Crystal & Space group & Case & Functional & Remark & Density of electronic states g(E) within roughly 0.2 eV on either side of the Fermi level [states/eV per atom] \\
\hline
Y3NiZn2Al3 & P-62m & (10-10) surface, 12.0 Å film & HSE06 & doubtful: the k-mesh, or the interpolation on it, may be too coarse & 0.500 \\